Computed values

[rev-vdW-DF2] adsorbed SiH₃SiH₂ on Ru(0001) with preadsorbed Cl at 5.9 atoms/nm², cell cross-section 1.02 nm^2 (remark: an adsorbate has partly split): shortest Si–Ru bond length between adsorbate and surface = 2.33 Å, shortest H–Ru bond length between adsorbate and surface = 1.68 Å, longest Si-H bond length in the adsorbate = 1.85 Å, intramolecular Si–Si bond length of the adsorbed species = 2.80 Å
[RPBE] interstitial C at the Σ7 (321)[-111] symmetric tilt grain boundary in bcc W, one carbon atom for every 0.38 nm² of grain boundary, elongated normal to it at 0 K with transverse dimensions constrained, 60-site bicrystal of least width 5.5 Å, boundaries separated by 13 Å, strain based on the clean bicrystal's length, positive values tensile (remark: a rearranged structure's, as it has already given way in part): normal stress at 12% elongation = 23.9 GPa, normal stress at 15% elongation = 26.3 GPa, normal stress at 16.5% elongation = 26.8 GPa, normal stress at 18% elongation = 23.2 GPa
[r²SCAN] cubic CoSi₂ [No. 225], fluorite structure, (110)[001] shear, other stress components relaxed: shear modulus G at small strain = 104 GPa
[PBEsol] beta-Ga₂O₃ [No. 12], K incorporated on the Ga sublattice (K_Ga), defect with net charge -2 on a six-coordinate (octahedral) Ga site: nearest-neighbor K–O distance = 2.28 Å, spring constant for stretching between potassium and the closest oxygen atom = 6.4 eV/Å², K–O distance (2nd to 3rd nearest O atoms) = 2.36 Å, k_stretch(K–O) for the 2nd–3rd closest O atoms to K = 4.8 eV/Å², 4th to 6th shortest K–O interatomic distance = 2.44 Å, K–O stretching force constant for the 4th to 6th nearest O atoms = 3.3 eV/Å²
[r²SCAN] In-Ga-Zn oxide (amorphous, 4:1:1 metal atomic ratio), In atom (bonded to 5 O; to 6 O without the defect; 2.30 Å from the defect) at an O vacancy (charge +2; the missing O was bonded to 2 In and 1 Zn; nearest metals In at 2.3 Å, Zn at 2.4 Å, In at 2.6 Å, Zn at 2.9 Å and In at 3.1 Å) (remark: such values missed their lab check, which had only other elements; a learned potential made the glass; the sign means little, as η is near 1): indium-115 quadrupolar coupling C_Q = 385 MHz, EFG asymmetry parameter η = 0.95
[r2SCAN with HSE06 band edges] zinc blende GaP [No. 216], Re incorporated on the Ga sublattice (Re_Ga) (remark: such peaks were too low in GaN): peak photon energy emitted if hole capture by the -1 charge state is radiative = 1.56 eV
[PBEsol] Ru-site Mo at the commensurate RuAl(110)/3C-SiC(111) heterointerface, Si-terminated on the SiC side, 1 solute per 1.64 nm², 13:20 surface unit cell match, twist angle 16.1°, SiC strain 0.8% and -1.3% (remark: not checked against measurements; an idealized interface, with no sites tried inside the SiC): lowest segregation energy, referenced to a substitutional site in bulk RuAl (negative values favour segregation) = -0.64 eV
[r2SCAN+rVV10] bare Mo(110), band of the rock of CH3 bonded to C (mixed with the wag of CH2 bonded to C and Zn; the 4th highest in wavenumber of 5 such; 2 modes per cell) at the reacting site after the step ZnEt2 → ZnEt* + Et*, 1.1 nm² cell (remark: such values missed their lab check in r2SCAN+rVV10; the product may have lower forms): harmonic wavenumber of the lowest mode in the band = 934 cm⁻¹, ν̃_harm of the band's highest-wavenumber component = 948 cm⁻¹
[r²SCAN] α-In₂Se₃-type monolayer of AlInSeTe₂ with Te-Al-Se-In-Te stacking from the bottom, polar form: fourfold metal down, structure: reversed, fourfold metal up, lattice of the polar form (remark: not checked against measurements): energy of the valence band top measured from the vacuum level above = -5.012 eV, conduction-band minimum (CBM) measured from the upper-surface vacuum level = -3.392 eV
[rev-vdW-DF2] the reaction AlH(CH3)2Cl* + NiCl* → AlH(CH3)Cl* + Ni(CH3)Cl* on Al-terminated NiAl(100) (remark: this method missed its lab check; a bond is so stretched that an adsorbate may be little more than its pieces): activation barrier with respect to the separately adsorbed reactants = 0.53 eV
[r2SCAN with HSE06 band edges] cubic ordered In₀.₂₅Al₀.₇₅P [No. 215], Re incorporated on the In sublattice (Re_In), alloy with ordered site occupancies: ZPL energy for electron capture by the +1 charge state = 1.45 eV, structural relaxation energy after a defect of charge +1 captures an electron = 0.14 eV, mean phonon energy of the q → q − 1 electron-capture transition with q = +1 = 41 meV, lower bound on the electron–phonon coupling strength (Huang–Rhys S) for electron capture at defect charge +1 = 3.4, classical activation energy for non-radiative electron capture by a centre of charge +1 = 3.07 eV, PL band width W(300 K) for electron capture by the +1 state = 0.22 eV
[PBEsol on HSE06 geometries] tetragonal rutile SnO₂, Y incorporated on the Sn sublattice (Y_Sn), charge 0, spin 1/2, about Cs symmetry, nucleus: Sn with 6 O at 2.06 to 2.08 Å, 3.63 Å from the atom with the most spin: N↑ − N↓ in the atom's Voronoi cell = -0.001 electrons